{"formula": "Sb2Pb2O7", "sg": "Fd-3m", "case": "uniaxially strained by +2% along [110], zero transverse strain", "xc": "PBE", "remark": "doubtful: the cells may differ in a second way, such as a distortion that only some of them made, so their differences needn't come from the stated change", "D(E) averaged from about 0.4 eV below to about 0.4 eV above EF [states/eV per atom]": 0.217}
{"formula": "InGe2TaTe8", "sg": "Cm", "case": "-0.75% strain applied along the [010] axis", "xc": "PBE+D3(BJ)", "D(E) averaged from about 0.4 eV below to about 0.4 eV above EF [states/eV per atom]": 0.338, "elastic strain energy [meV/atom]": 0.427, "tension-positive uniaxial stress [GPa]": -0.457}
{"formula": "Ge7SiC8", "sg": "P3m1", "case": "+1.6% biaxial strain in the (0001) plane, other dimensions held", "xc": "GFN1-xTB (tight binding)", "D(E) averaged from about 0.4 eV below to about 0.4 eV above EF [states/eV per atom]": 0.210, "elastic strain energy [meV/atom]": 4.988, "average in-plane stress (tensile positive) [GPa]": 3.475}
{"formula": "GaV4O8", "sg": "F-43m", "xc": "SCAN", "D(E) averaged from about 0.4 eV below to about 0.4 eV above EF [states/eV per atom]": 0.587}
{"formula": "TaMo3S5Te3", "sg": "Pm", "case": "+2.4% uniaxial strain along [100], other dimensions held", "xc": "PBE+D3(BJ)", "D(E) averaged from about 0.4 eV below to about 0.4 eV above EF [states/eV per atom]": 0.303, "elastic strain energy [meV/atom]": 5.310, "tension-positive uniaxial stress [GPa]": 3.690}
{"formula": "NiCoFe14", "sg": "Cmmm", "case": "+2% (001) biaxial strain, out-of-plane dimension fixed", "xc": "PBEsol", "D(E) averaged from about 0.4 eV below to about 0.4 eV above EF [states/eV per atom]": 0.891, "spin polarization near EF [%]": -3.73, "maximum atom-resolved spin moment [μ_B]": 2.497, "average in-plane stress (tensile positive) [GPa]": 8.090}
{"formula": "CdSn5O6", "sg": "Pmm2", "xc": "optB88-vdW", "D(E) averaged from about 0.4 eV below to about 0.4 eV above EF [states/eV per atom]": 0.128}
{"formula": "Nb7HfC2N6", "sg": "Pmm2", "case": "-1.2% (100) biaxial strain", "xc": "PBE", "D(E) averaged from about 0.4 eV below to about 0.4 eV above EF [states/eV per atom]": 0.435, "elastic strain energy [meV/atom]": 7.628, "average in-plane stress (tensile positive) [GPa]": -9.057}
{"formula": "ReMoO6", "sg": "P4212", "case": "-3% biaxial strain in the (100) plane, other dimensions held", "xc": "optB88-vdW", "D(E) averaged from about 0.4 eV below to about 0.4 eV above EF [states/eV per atom]": 0.150}
{"formula": "Pd4WNb3Si4", "sg": "Pm", "xc": "vdW-DF", "D(E) averaged from about 0.4 eV below to about 0.4 eV above EF [states/eV per atom]": 0.527}
{"formula": "Mn2V", "sg": "P63/mmc", "xc": "PBEsol", "remark": "doubtful: the average over energy may be far from the value at the Fermi level itself, and can even change the other way", "D(E) averaged from about 0.4 eV below to about 0.4 eV above EF [states/eV per atom]": 1.476}
{"formula": "Ru2P", "sg": "Pnma", "case": "+1% biaxial strain in the (001) plane, other dimensions held", "xc": "AM05", "D(E) averaged from about 0.4 eV below to about 0.4 eV above EF [states/eV per atom]": 0.918}